| compound | space group | case | method | result |
|---|---|---|---|---|
| Hf3PdNiSi3 | Amm2 | - | HSE12 | D(E) averaged from about 0.4 eV below to about 0.4 eV above EF 0.267 states/eV per atom |
| hexagonal AlTa3B8 | #191 | - | SG4 | D(E) averaged from about 0.4 eV below to about 0.4 eV above EF 0.245 states/eV per atom |
| RuPd7 | Fm-3m | neutral O interstitial, 32-atom cell | DFT (LDA) | D(E) averaged from about 0.4 eV below to about 0.4 eV above EF 1.569 states/eV per atom |
| Fe2CoNi | Pmmm | - | BEEF-vdW | D(E) averaged from about 0.4 eV below to about 0.4 eV above EF 1.053 states/eV per atom; spin polarisation of the electronic states near the Fermi level -43.34 %; maximum local spin moment 2.558 Bohr magnetons |
| PdGaAl | I4mm | - | hybrid DFT (HSE06) | D(E) averaged from about 0.4 eV below to about 0.4 eV above EF 0.199 states/eV per atom |
| tetragonal SnInLa14 | #123 | neutral vacancy on the La sublattice (V_La) (site 4 of 5), supercell size: 32 atoms | r²SCAN+SOC | D(E) averaged from about 0.4 eV below to about 0.4 eV above EF 1.372 states/eV per atom |
| orthorhombic Ag5Pt7 | #25 | neutral Pt-on-Ag antisite defect (Pt_Ag) (next to 5 Ag and 7 Pt), supercell size: 36 atoms | r²SCAN+SOC | D(E) averaged from about 0.4 eV below to about 0.4 eV above EF 0.732 states/eV per atom |
| monoclinic Sn2NbTeS3Se2 | #8 | - | HSE06+D3(BJ) | D(E) averaged from about 0.4 eV below to about 0.4 eV above EF 0.179 states/eV per atom |
| C14 Co2Nb | #194 | Hf at the Nb position (Hf_Nb), 1 of 12 replaced | DFT (r2SCAN) | D(E) averaged from about 0.4 eV below to about 0.4 eV above EF 1.180 states/eV per atom; spin polarisation of the electronic states near the Fermi level -19.40 %; cell spin magnetic moment 42.04 Bohr magnetons; maximum local spin moment 1.778 Bohr magnetons |
| orthorhombic Al4CuRu3 | #47 | Pb at the Al position (Pb_Al) (next to 6 Al and 8 Ru), 1 of 16 replaced | DFT (r2SCAN) | D(E) averaged from about 0.4 eV below to about 0.4 eV above EF 0.267 states/eV per atom |
| 4H-Ag | P63/mmc | Ga substituting for Ag (site 2 of 2), 2.78% Ga | hybrid DFT (HSE06) | D(E) averaged from about 0.4 eV below to about 0.4 eV above EF 0.262 states/eV per atom |
| trigonal Bi2Hf4SbP | #164 | - | DFT (r2SCAN) | D(E) averaged from about 0.4 eV below to about 0.4 eV above EF 0.299 states/eV per atom |